According to hybrid DFT (HSE06), Au on Si's site in zinc-blende SiGe (F-43m) (an ordered alloy, charge 0, spin 1/2, about Cs symmetry, nucleus: Ge with 3 Si at 2.38 to 2.41 Å and 1 Au at 2.51 Å, with the most spin, mean of 2 alike) (remark: not the lowest state that a search found; the ground state is unsure; sensitive to the k-mesh; rough, as it's sensitive to the k-mesh; the isotropic part lacks core polarization) has a ⁷³Ge Fermi contact hyperfine interaction of -39.6 MHz and a ⁷³Ge axial hyperfine parameter b (defined by A∥ = a + 2b) of -10.7 MHz.